Calculated properties

- K$_{3}$VO$_{2}$(SO$_{4}$)$_{2}$ [P2$_{1}$]: r2SCAN atomic volume 16 Å³/atom
- Na2AgUSe4 [P2/m]: r²SCAN+rVV10 atomic volume 24 Å³/atom
- Li$_{3}$Ti$_{2}$V$_{2}$O$_{8}$ [C2/m]: r²SCAN+U atomic volume 10 Å³/atom
- IrPd$_{3}$B$_{2}$ [C2/m]: r2SCAN atomic volume 13 Å³/atom
- Cr3Rh4Ir [I4/mmm]: r2SCAN atomic volume 14 Å³/atom
- CsTlSe [P4/nmm]: r²SCAN+rVV10 atomic volume 38 Å³/atom
- Na(H2SO4)3(HSO4) [P1]: r²SCAN+rVV10 atomic volume 11 Å³/atom
- ScBe$_{5}$ [P6/mmm]: r2SCAN atomic volume 10 Å³/atom
- YNb$_{3}$(PO$_{4}$)$_{6}$ [R3]: r2SCAN atomic volume 15 Å³/atom
- FrRuS$_{2}$ [Immm]: r²SCAN+rVV10 atomic volume 29 Å³/atom
- BiPd2F8 [C2/m]: r²SCAN+rVV10 atomic volume 14 Å³/atom
- Pu2AsI2 [P-3m1]: r²SCAN+rVV10 atomic volume 33 Å³/atom